- V_O defect in the vicinity of the interface between HfO2 and the Ga-terminated (001) surface of GaAs, 0.4 Å into the amorphous HfO2 from interface 2, the lower cation-terminated (001) face of GaAs against HfO2, at a site bonded to 2 Ga + 1 Hf: DFT-HSE06 (remark: one site in one model) total spin moment in charge state +1 1 μB, d_min(Ga-Hf) across the vacancy, q = +1 3.28 Å, Hirshfeld spin on the main spin-bearing atom, Ga, q = +1 0.28 μB
- O vacancy near the interface of HfO2/SiO2 on Si(110), interface 2, first SiO2/HfO2 contact, site 0.3 Å inside a-SiO2, coordinated by 1 Hf + 1 Si: DFT-HSE06 (remark: one site in one model) total spin moment in charge state +2 0.00 μB, d_min(Si-Hf) across the vacancy, q = +2 4.21 Å
- OH on Se's site in free-standing monolayer SnSe (puckered): DFT-HSE06 (remark: such sites, shapes and spins missed their lab check) net spin polarization N_↑ − N_↓ in the +1 charge state 0.0 μB, net spin polarization N_↑ − N_↓ in the 0 charge state 1 μB, net spin polarization N_↑ − N_↓ in the -1 charge state 0.0 μB, net spin polarization N_↑ − N_↓ in the -2 charge state 1 μB
- interstitial O atom in the vicinity of the a-Al2O3/a-SiO2 interface, depth of 2.0 Å in amorphous Al2O3 from interface 1, 3 Al neighbor(s) in charge state +2, 4 Al neighbor(s) in charge state -2: DFT-HSE06 (remark: one site in one model; the defect moves or rebonds away from this site) total spin moment in charge state +1 1 μB, closest-neighbor bond length of the O atom, to Al, charge state +1 1.753 Å, intrinsic atomic orbital charge, O atom, q = +1 -0.90 e, Hirshfeld spin on the main spin-bearing atom, O, q = +1 0.51 μB
- O interstitial near SiO2 on polar-face 4H-SiC, 0.4 Å into the amorphous SiO2 from interface 2, the C face, (000-1), of 4H-SiC against SiO2, bonded to 1 C + 1 Si at charge +1, bonded to 3 Si at charge -2: DFT-HSE06 (remark: one site in one model) total spin moment in charge state +1 1 μB, closest-neighbor bond length of the O atom, to C, charge state +1 1.321 Å, intrinsic atomic orbital charge, O atom, q = +1 -0.49 e, Hirshfeld spin on the main spin-bearing atom, O, q = +1 0.23 μB
- O vacancy decorated with 2 H atoms near the amorphous La2O3/amorphous HfO2 interface, 0.5 Å from interface 1 on the amorphous HfO2 side: DFT-HSE06 (remark: one site in one model; the passivant doesn't stay bonded at the defect; its depth differs with its charge) total spin moment in charge state +3 1 μB, Hirshfeld spin on the main spin-bearing atom, Hf, q = +3 0.32 μB
- interstitial-type O defect near the interface of an orthorhombic HfO2(100) layer on non-crystalline SiO2, 0.1 Å into the orthorhombic HfO2 from interface 1, bonded to 4 Hf at charge +1, bonded to 3 Hf at charge -2: DFT-HSE06 (remark: one site in one model; its depth differs with its charge) total spin moment in charge state -2 0.00 μB, closest-neighbor bond length of the O atom, to Hf, charge state -2 1.993 Å, intrinsic atomic orbital charge, O atom, q = -2 -0.73 e
- interstitial O near the interface of SiO2 on Si(001), 0.1 Å into the amorphous SiO2 from interface 1, bonded to 2 Si at charge 0: DFT-HSE06 (remark: one site in one model) total spin moment in charge state 0 0.00 μB, closest-neighbor bond length of the O atom, to Si, charge state 0 1.594 Å, intrinsic atomic orbital charge, O atom, q = 0 -0.91 e
- an O vacancy with added H near the interface of amorphous HfO2 on amorphous InGaZnO4, 6.3 Å into the amorphous InGaZnO4 from interface 1: DFT-HSE06 (remark: one site in one model; the passivant doesn't stay bonded at the defect; its depth differs with its charge) total spin moment in charge state +1 0.00 μB, closest-neighbor bond length of the H atom, to O, charge state +1 1.033 Å, intrinsic atomic orbital charge, H atom, q = +1 0.37 e
- O vacancy near the interface of SiO2 on Si3N4 (model 2), d = 2.2 Å from interface 1 into a-SiO2, local coordination 2 × Si: DFT-HSE06 (remark: one site in one model) total spin moment in charge state 0 0.00 μB, minimum silicon–silicon separation across the vacancy in the 0 charge state 2.58 Å
- interstitial O near a-SiO2 on a-InGaZnO4, model 2, amorphous SiO2 layer, 0.4 Å away from interface 2, bonded to 2 oxygen when the charge is +2, and to 1 silicon and 2 zinc when it is -2: DFT-HSE06 (remark: one site in one model) total spin moment in charge state +2 0.00 μB, d(O–O), shortest bond of the O atom, q = +2 1.407 Å, intrinsic atomic orbital charge, O atom, q = +2 -0.02 e
- Si vacancy defect near the (001) Si/Si2N2O interface, Δz = 3.5 Å into Si from interface 2, site with coordination 4 (all Si): DFT-HSE06 (remark: one site in one model; its rebonding leaves an atom further out short of a bond) total spin moment in charge state +2 0.00 μB, minimum silicon–silicon separation across the vacancy in the +2 charge state 2.42 Å
- B_Si + H near the Si4O5N2/Si(001) interface, in the silicon, 1.1 Å away from interface 1: DFT-HSE06 (remark: one site in one model) total spin moment in charge state +2 0.00 μB
- one Br atom on free-standing monolayer h-BN with a four-atom hole (one N and its three neighbours), at the transition state for passing through: rev-vdW-DF2 on r²SCAN+rVV10 geometries (remark: bonds of the sheet break open; the top is no saddle, but the path's highest minimum) total spin magnetic moment 1 μB, largest opposing on-site moment, absolute value inside the PAW augmentation sphere 0.40 μB, max. local moment magnitude (PAW sphere) 0.42 μB
- N-on-O substitution close to the Al2O3/GaN(0001) heterointerface, a-Al2O3/GaN(0001) (Ga face) interface 1, site in the a-Al2O3 1.1 Å from the interface, 2 Al + 1 Ga neighbours: DFT-HSE06 (remark: one site in one model) total spin moment in charge state +4 1 μB, closest-neighbor bond length of the N atom, to O, charge state +4 1.142 Å, intrinsic atomic orbital charge, N atom, q = +4 0.23 e, Hirshfeld spin on the main spin-bearing atom, N, q = +4 0.60 μB
- V_O complex with 2 N replacing 2 neighboring O, near the a-La2O3/a-SiO2 interface, 1.8 Å from interface 1 on the amorphous La2O3 side: DFT-HSE06 (remark: one site in one model; the defect moves or rebonds away from this site) total spin moment in charge state -2 0.00 μB, Hirshfeld spin on the main spin-bearing atom, La, q = -2 0.11 μB
- one boron atom on suspended defect-free monolayer 1H-MoS2, at the TS for diffusion through the layer: HSE06-D3(BJ) on r²SCAN+rVV10 geometries (remark: the top may be in a higher spin state; the top is a crossing of two spin states, not a saddle) total spin magnetic moment 1 μB, calculated Γ-point energy gap E_g in a supercell with 81 sheet atoms 0.54 eV
- a Mo vacancy near the interface of amorphous HfO2 on monolayer MoS2, 3.1 Å into the monolayer MoS2 from interface 2, at a site bonded to 6 S: HSE06+D3(BJ) (remark: one site in one model; the carrier is trapped on other atoms nearby) total spin moment in charge state +1 1 μB, minimum sulfur–sulfur separation across the vacancy in the +1 charge state 2.04 Å, Hirshfeld spin on the main spin-bearing atom, Mo, q = +1 0.59 μB
- V_Ge near the interface of SiO2 on strain-relaxed Si0.25Ge0.75(001), Si0.25Ge0.75 side of interface 2, d = 2.1 Å, NN = 2 Ge + 2 Si: DFT-HSE06 (remark: one site in one model; the carrier is trapped on other atoms nearby) total spin moment in charge state -2 0.00 μB, d_min(Si-Ge) across the vacancy, q = -2 2.48 Å
- N on Si's site with added H near the interface of pseudomorphic Si0.75Ge0.25 on Si(001), in the Si0.75Ge0.25, 0.3 Å away from interface 1: DFT-HSE06 (remark: one site in one model) total spin moment in charge state +1 1 μB, Hirshfeld spin on the main spin-bearing atom, Ge, q = +1 0.41 μB
- V_Si near the interface of SiO2 on strain-relaxed Si0.75Ge0.25(001), 1.2 Å into the Si0.75Ge0.25 from interface 1, at a site bonded to 1 Ge + 1 O + 2 Si: DFT-HSE06 (remark: one site in one model; the carrier is trapped on other atoms nearby; its rebonding leaves an atom further out short of a bond) total spin moment in charge state +1 1 μB, d_min(Si-Ge) across the vacancy, q = +1 2.60 Å, Hirshfeld spin on the main spin-bearing atom, Ge, q = +1 0.51 μB
- interstitial H near the interface of ZrO2/SiO2 on Si(001), d = 0.7 Å into a-SiO2 from the first SiO2/ZrO2 interface (interface 2), 1×O in the +1 state, 1×Zr in the -1 state: DFT-HSE06 (remark: one site in one model; the H stays a proton, with its electrons on the stack's own atoms) total spin moment in charge state 0 1 μB, closest-neighbor bond length of the H atom, to O, charge state 0 0.994 Å, intrinsic atomic orbital charge, H atom, q = 0 0.34 e, Hirshfeld spin on the main spin-bearing atom, Si, q = 0 0.48 μB
- Ga vacancy near the pseudomorphic Al0.5Ga0.5N/GaN(0001) interface, 4.2-Å depth in GaN relative to interface 2, (000-1) (N-polar) GaN face adjoining Al0.5Ga0.5N, bonded to 4 N atoms: DFT-HSE06 (remark: one site in one model; the defect moves or rebonds away from this site) total spin moment in charge state +3 0.00 μB, minimum nitrogen–nitrogen separation across the vacancy in the +3 charge state 1.53 Å
- Sn on Zn's site near the interface of amorphous Al2O3 on amorphous InGaZn4O7, 2.7 Å into the amorphous InGaZn4O7 from interface 2, at a site bonded to 4 O: DFT-HSE06 (remark: one site in one model) total spin moment in charge state +1 1 μB, closest-neighbor bond length of the Sn atom, to O, charge state +1 1.980 Å, intrinsic atomic orbital charge, Sn atom, q = +1 1.23 e, Hirshfeld spin on the main spin-bearing atom, Sn, q = +1 0.26 μB